{"formula": "amorphous SiO2 surface at a coverage of 4.1 OH per nm²", "case": "F atom (in C2F3O2; bonded to C; one of 3 alike) of the adsorbed product of the step OH* + CF3COOH → O2CCF3* + H2O, adsorbate coverage of 0.69 per nm²", "xc": "r2SCAN ΔSCF on r2SCAN+rVV10 geometries", "remark": "its lab check passed, but had no case like this; one small patch, and a learned potential made the glass; the surface is metastable, as it has a lower form; the product may have lower forms", "F 1s BE (vs. E_vac of the adsorbate-free surface, one-point calibration to experiment) [eV]": 694.03}
{"formula": "an isolated pair of neutral O and Hg atoms", "case": "lowest electronic state found, head-on collision, by centre-of-mass energy", "xc": "scalar-relativistic ωB97M-V", "remark": "not checked against measurements", "internuclear separation at closest approach for E = 1 eV [Å]": 1.652, "internuclear separation at closest approach for E = 3 eV [Å]": 1.528, "internuclear separation at closest approach for E = 10 eV [Å]": 1.353, "internuclear separation at closest approach for E = 30 eV [Å]": 1.160, "internuclear separation at closest approach for E = 100 eV [Å]": 0.923, "internuclear separation at closest approach for E = 300 eV [Å]": 0.707}
{"formula": "amorphous gallium-zinc oxide (1:2 Ga:Zn)", "case": "Zn atom (bonded to 4 O; 3.48 Å from the defect) at an O vacancy holding one H (charge -1; as H on metal; the missing O was bonded to 4 Zn; nearest metals Zn at 1.6 Å, Zn at 1.8 Å, Zn at 1.9 Å, Zn at 2.1 Å and Zn at 2.9 Å)", "xc": "DFT (r2SCAN)", "remark": "such values missed their lab check; a learned potential made the glass; it may ionize in a larger cell; metals trap two of the electrons, and in HSE06 such forms are almost never as stable as charge +1", "⁶⁷Zn C_Q [MHz]": 9.2, "EFG asymmetry parameter η": 0.53}
{"formula": "Ga DB backed by three N atoms near the interface of Si3N4 with the polar faces of GaN", "case": "0.6 Å into the GaN from interface 1, the Ga face, (0001), of GaN against Si3N4, total charge 0, reaction: among the atoms of Ga-H + HF, a step that breaks Ga-H, Ga-F, Si-F and N-H and forms Ga-F and H-H", "xc": "DFT (r2SCAN)", "remark": "one path at one site in one model; not checked against measurements", "initial state (IS) energy with the noninteracting neutral passivated defect and HF gas molecule as the reference [eV]": -0.80, "energy of the final configuration relative to an isolated uncharged passivated centre and one HF molecule in vacuum [eV]": -0.34, "reaction energy from isolated reactants to isolated products [eV]": -1.10}
{"formula": "otherwise H-covered Si(110)", "case": "reaction NH3(g) → NH2* + H* (dissociative adsorption) at two bonded surface atoms (bare Si and bare Si), 1.25 nm² cell", "xc": "HSE06-D3(BJ)//r2SCAN+rVV10 with a CCSD(T) cluster correction", "remark": "r2SCAN+rVV10 missed its lab check on barriers", "Ea from the adsorbed state [eV]": 1.22, "saddle-point energy relative to the separated reactants [eV]": -0.30, "reverse activation barrier Ea(rev) [eV]": 2.17}
{"formula": "the reaction CH3N(CH)CH3* → CH3N(CH)CH2* + H* on Ni-terminated δ-Ni2Si(100) (axes b < a < c)", "xc": "RPBE//rev-vdW-DF2", "activation barrier relative to the adsorbed reactant [eV]": 0.92}
{"formula": "hydroxylated m-ZrO2(-111) with 4.5 bridging OH/nm²", "case": "H2 adsorbed on a full inhibitor layer of bis(dimethylamino)dimethylsilane (bound by SiMe2(NMe2)2 + H* → SiC4H12N* + C2H7N; 2.3 per nm²), cell footprint 1.33 nm²", "xc": "r2SCAN+rVV10", "d(H_ads–Zr_surf), shortest [Å]": 2.73, "net charge of the adsorbed molecule by Bader charge analysis [e]": -0.01}
{"formula": "Si-site-doped SiGe (F-43m) with 8.7×10²⁰ C atoms per cm³ (3.7% of that sublattice)", "case": "non-SOC calculation, ordered alloy host at its undoped r2SCAN lattice constants, periodic neutral impurity array", "xc": "DFT (r2SCAN)", "remark": "not checked against measurements", "CBM-referenced L-valley energy of the dopant-free host [eV]": 0.421}
{"formula": "loss of one F atom from adsorbed SiFI2 to the Ni/Si-terminated NiSi(111) surface, leaving SiI2* and F*", "xc": "harmonic transition-state theory on RPBE//rev-vdW-DF2", "remark": "the surface itself rearranges; a bond is so stretched that an adsorbate may be little more than its pieces; no saddle was found on the path", "lg(k_rev/s⁻¹) at 300 °C, site-normalised, unit coverages": 4.3}
{"formula": "gas-phase dissociation TiMeF2 → TiMeF + F", "xc": "B2GP-PLYP-D3(BJ)//ωB97X-D3(BJ)", "remark": "not checked against measurements", "energy required to break the bond at T = 0 K [eV]": 6.45}
{"formula": "O-site N dopant in amorphous InGaZnO (In/Ga/Zn = 3/1/2)", "case": "charge -1, as a nitride ion, with N bonded to Ga at 1.86 Å, Zn at 1.93 Å, In at 2.07 Å, In at 2.13 Å", "xc": "DFT (r2SCAN)", "remark": "a learned potential made the glass", "harmonic frequency of the defect's highest localized mode with the host clamped [1/cm]": 704, "Bader effective charge of that N [e]": -1.57}
{"formula": "substitutional Ta on the W site next to S vacancy in freestanding 2H-WS2 monolayer", "xc": "r2SCAN+rVV10", "remark": "not checked against measurements", "binding energy (neutral defects, positive if bound) [eV]": 0.05}
{"formula": "zinc-blende gallium arsenide", "case": "Cu_Ga defect, most stable configuration of each charge state", "xc": "DD-r2SCAN", "lowest principal value of the force dipole tensor at defect charge q = -1, Fermi level at the top of the valence band (positive when it dilates the crystal) [eV]": -5.5, "middle principal elastic dipole moment at charge -1, Fermi level at VBM (sign convention: positive expands the crystal) [eV]": -0.7, "maximum eigenvalue of the elastic dipole tensor Pij for q = -1 and EF = E_VBM (positive = expansive) [eV]": -0.7}
{"formula": "gaseous CH2NHMe", "case": "name: methylaminomethyl radical", "xc": "B2GP-PLYP-D3(BJ)//ωB97X-D3(BJ)", "remark": "not checked against measurements", "vertical IP [eV]": 6.54}
{"formula": "an isolated pair of neutral B and Mn atoms", "case": "lowest electronic state found, positive if the Mn end is positive", "xc": "scalar-relativistic r2SCAN", "net electric dipole at a pair distance of 0.8 Å [D]": -0.47, "net electric dipole at a pair distance of 0.9 Å [D]": -0.22, "net electric dipole at a pair distance of 1 Å [D]": 1.58, "net electric dipole at a pair distance of 1.1 Å [D]": 2.71, "net electric dipole at a pair distance of 1.2 Å [D]": 3.33, "net electric dipole at a pair distance of 1.3 Å [D]": 3.60}
{"formula": "(2×1)-reconstructed Ge(100) surface with each dimer capped by one OH and one H and all OH on the same side of the row", "case": "band of the symmetric Si-C stretch of CH3 bonded to Si (one mode per cell) at the reacting site after the step O-H* + SiMe3(NMe2) → O-SiMe3* + HNMe2, cell covering 1.3 square nanometres", "xc": "r2SCAN+rVV10", "remark": "the product may have lower forms", "average bond length for the stretching mode [Å]": 1.863, "interatomic force constant along the bond axis, from the Cartesian Hessian [eV/Å²]": 15.0, "band composition (share of the assigned motion) [%]": 72}
{"formula": "fcc iridium", "case": "P_Ir defect", "xc": "DFT (PBEsol)", "remark": "this method missed its lab check", "relaxation volume [Å^3]": -0.5, "dE_f/dε for biaxial strain in the (111) plane, tension positive [meV/%]": 20, "strain derivative of the defect formation energy for uniaxial stress along [100] (tensile strain positive), minimum over defect orientations [meV/%]": -13, "strain derivative of the defect formation energy for uniaxial stress along [100] (tensile strain positive), maximum over defect orientations [meV/%]": 15}
{"formula": "amorphous InGaZnO4 with a low mass density of 5.53 g cm⁻³", "case": "In atom (bonded to 5 O; 3.31 Å from the defect) at an O vacancy (charge +2; the missing O was bonded to 1 In and 2 Ga; nearest metals In at 2.1 Å, Ga at 2.6 Å, Ga at 2.6 Å, In at 3.3 Å and Zn at 3.4 Å)", "xc": "LAK on r2SCAN geometries", "remark": "such values missed their lab check, which had only other elements; a learned potential made the glass", "indium-115 quadrupolar coupling C_Q [MHz]": 322}
{"formula": "6-atom copper cluster on the (0001) surface of titanium", "case": "lowest-energy geometry found, no chemical reaction with the support", "xc": "RPBE", "remark": "the same calculation in r2SCAN+rVV10 missed its lab check; the slab's magnetism may be an artefact", "average adatom–adatom binding energy per atom of the cluster, isolated-adatom reference (positive = attractive) [eV]": 0.20, "formation energy per metal atom (reference: bulk metal) [eV]": -0.19, "Eb/n relative to isolated gas-phase atoms (positive = bound) [eV]": 3.23, "energy required to break up into separate 4- and 2-atom clusters on the surface [eV]": 0.24, "energy required to break up into separate 3- and 3-atom clusters on the surface [eV]": 0.35}
{"formula": "Mg–Ta pair (neutral atoms, isolated)", "case": "lowest-energy electronic solution found, interaction potential in units of the bare nucleus–nucleus Coulomb energy", "xc": "scalar-relativistic r2SCAN", "remark": "not checked against measurements", "screening function at an interatomic distance of 0.25 Å": 0.165, "screening function at an interatomic distance of 0.3 Å": 0.126, "screening function at an interatomic distance of 0.35 Å": 0.0976, "screening function at an interatomic distance of 0.4 Å": 0.0774, "screening function at an interatomic distance of 0.45 Å": 0.0622, "screening function at an interatomic distance of 0.5 Å": 0.0502}
{"formula": "O/MoSi2(110) (atomic adlayer, tetragonal substrate, Mo/Si termination)", "case": "1.25 nm² of surface per periodic cell", "xc": "rev-vdW-DF2", "remark": "lies above a mixture of thinner and denser layers in rev-vdW-DF2", "work function Φ at 8.0 nm⁻² [eV]": 5.34, "mean atoms-in-molecules (Bader) net charge per adsorbate at 8.0 per square nanometre [e]": -1.53}
{"formula": "W(100) without adsorbates", "case": "one impact of a neutral 15 eV He atom, θ = 0° from the surface normal, impact parameter b = 0.70 Å (W, top layer) and 1.57 Å (W, depth 1.5 Å), T_slab = 0 K, depth = 0 at the topmost host atom, negative above", "xc": "r2SCAN molecular dynamics", "remark": "one trajectory, not a mean", "projectile depth d(t = 0.5 fs) [Å]": -3.42, "projectile depth d(t = 2.9 fs) [Å]": -2.77, "projectile depth d(t = 5.3 fs) [Å]": -2.12, "projectile depth d(t = 7.8 fs) [Å]": -1.47, "projectile depth d(t = 11.1 fs) [Å]": -0.83, "projectile depth d(t = 14 fs) [Å]": -0.78}
{"formula": "initially adsorbate-free β-Ga2O3(010) surface in a rearranged configuration, with O atoms replaced at an areal density of 0.7 nm⁻², each by 2 F", "case": "simulation cell with a 1.37 nm² cross-section parallel to the surface", "xc": "r2SCAN+rVV10", "remark": "a rebuilt layer, which a real surface needn't reach", "surface-modification-induced change in vacuum level relative to the electrostatic potential at the slab center [eV]": -0.41}
{"formula": "V_O in amorphous In-Ga-Zn-O (In:Ga:Zn = 2:3:1 at. ratio)", "case": "averaged over 4 sites whose O site has 2 In and 2 Ga neighbours, Fermi energy at the CBM, μ taken from ½O2", "xc": "hybrid DFT (HSE06)", "remark": "a learned potential made the glass; not checked against measurements; some of its traps are shallow in r2SCAN, and may ionise in a larger cell", "charged-state formation energy (q = 0) [eV]": 4.08}
{"formula": "the reaction CH3C(CH)CH3* → CH3C(C)CH3* + H* on Mo(110)", "xc": "rev-vdW-DF2", "remark": "this method missed its lab check", "activation barrier relative to the adsorbed reactant [eV]": 0.43}
{"formula": "amorphous In-Ga-Zn oxide (In:Ga:Zn = 1:3:2)", "case": "O atom (neighbours Zn at 1.93 Å (which has 4 O), In at 2.10 Å (5 O), In at 2.20 Å (6 O); 2.71 Å from the defect) at an O vacancy (charge +1; the missing O was bonded to 1 In, 1 Ga and 1 Zn; nearest metals In at 2.3 Å, Zn at 2.3 Å, Ga at 2.6 Å, Zn at 3.2 Å and Ga at 3.6 Å)", "xc": "LAK on r2SCAN geometries", "remark": "a learned potential made the glass; it may ionize in a larger cell; this form is never the stable one in HSE06", "s-like net spin within the atom's PAW radius [electrons]": 0.007, "p contribution to the atom's net spin in its projector augmented-wave (PAW) sphere [electrons]": 0.060}
{"formula": "gas-phase dissociative ionization e⁻ + SnMe3(Me-amd) → SnMe3⁺ + Me-amd + 2 e⁻", "case": "Me-amd: N,N'-dimethylacetamidinato", "xc": "r2SCAN-D4//ωB97X-D3(BJ)", "remark": "not checked against measurements", "reaction threshold energy from thermochemistry at 0 K [eV]": 9.27}
{"formula": "SiI3N(C(CH3)(NCH3))(CH3) adsorbed on Ru/Si-terminated CsCl-type RuSi(110)", "xc": "detailed balance with unit sticking on rev-vdW-DF2", "remark": "this method missed its lab check on binding energies; a lower, chelated state may have been missed", "log10 k_des(200 °C) in s⁻¹": 8.7, "log10 k_des(300 °C) in s⁻¹": 10.7, "log10 k_des(400 °C) in s⁻¹": 12.0}
{"formula": "gas-phase reaction LuEt3 → LuEt2 + Et", "xc": "a collision-limit estimate on PBE0-D3(BJ)", "remark": "not checked against measurements", "log10 of the upper limit to the high-pressure-limit rate constant (s⁻¹) at 200 °C": -7.2, "log10 of the upper limit to the high-pressure-limit rate constant (s⁻¹) at 300 °C": -2.4, "log10 of the upper limit to the high-pressure-limit rate constant (s⁻¹) at 400 °C": 1.0}
{"formula": "the gas-phase dissociative electron attachment e⁻ + AsHEt → AsEt⁻ + H", "xc": "CCSD(T)//ωB97X-D3(BJ)", "remark": "not checked against measurements", "reaction threshold energy from thermochemistry at 0 K [eV]": 2.07}
{"formula": "W(CO)6 adsorbed on hydroxylated hexagonal La2O3(0001), with 10.0 OH per nm²", "case": "coverage 0.83 per nm², intact", "xc": "RPBE-D3//r2SCAN+rVV10", "remark": "not checked against measurements; one of several forms of this termination; the surface is metastable, as it has a lower form; a bond of the surface opens", "adsorption energy (negative if bound) [eV]": -1.13}
{"formula": "gas-phase dissociative electron attachment e⁻ + Se(SiMe3)F → Se(SiMe3)⁻ + F", "xc": "ωB97M-V//ωB97X-D3(BJ)", "remark": "not checked against measurements", "reaction threshold energy from thermochemistry at 0 K [eV]": 0.93}